We ran r2SCAN+SOC on Mo2Ru3RhSi2 (I4mm) (remark: doubtful: the cell and its end members may not have kept one structure) and found that its energy of mixing from MoRu2Si and MoRh2Si in the P4/mmm structure is -18.94 meV/atom. When MoRuRhSi (#139) is calculated with r2SCAN+SOC (remark: doubtful: the cell and its end members may not have kept one structure), the energy of mixing from MoRu2Si and MoRh2Si in the P4/mmm structure is -27.86 meV/atom. We ran PET-OMat-S (machine-learned potential) on Mo2RuRh3Si2 (I4mm) (remark: doubtful: the cell and its end members may not have kept one structure) and found that its energy of mixing from MoRu2Si and MoRh2Si in the P4/mmm structure is -18.50 meV/atom.